DFT results

Within HISS, interstitial H near the SiO2/4H-SiC interfaces on both polar faces (model 3) (1.4 Å into the amorphous SiO2 from interface 1, the Si face, (0001), of 4H-SiC against SiO2, bonded to 1 C at charge +1, bonded to 1 C at charge -1) (remark: one site in one model; its rebonding leaves an atom further out short of a bond; the same calculation in HSE06 missed its lab check) is found to have a U_eff = E(q+1) + E(q−1) − 2E(q) at q = 0 of 1.20 eV. Within HISS, the N_O substitutional defect near the SiO2/Al0.25Ga0.75N interface, polar-face model (5.6 Å into the amorphous SiO2 from interface 1, the metal face, (0001), of Al0.25Ga0.75N against SiO2, at a site bonded to 2 Si) (remark: one site in one model; the same calculation in HSE06 missed its lab check) is found to have a U_eff = E(q+1) + E(q−1) − 2E(q) at q = 0 of 2.19 eV. Within HISS, a Ga vacancy near the interface of SiO2 on the polar faces of GaN (0.6 Å into the GaN from interface 1, the Ga face, (0001), of GaN against SiO2, at a site bonded to 3 N + 1 O) (remark: one site in one model; a nearby site is lower; a lower state of another sort isn't counted; includes a wider rearrangement of the stack; the carrier is trapped on other atoms nearby; the same calculation in HSE06 missed its lab check) is found to have a U_eff = E(q+1) + E(q−1) − 2E(q) at q = 0 of -0.44 eV and a U_eff = E(q+1) + E(q−1) − 2E(q) at q = -1 of -0.56 eV. interstitial Si near the interface of SiO2 on Si(001) (model 3) (0.2 Å into the amorphous SiO2 from interface 1, bonded to 2 O + 2 Si at charge +2, bonded to 1 O + 2 Si at charge 0) was studied in HSE06 (remark: one site in one model; the defect moves or rebonds away from this site; its depth differs with its charge; this method missed its lab check), where its U_eff = E(q+1) + E(q−1) − 2E(q) at q = +1 equals 0.66 eV.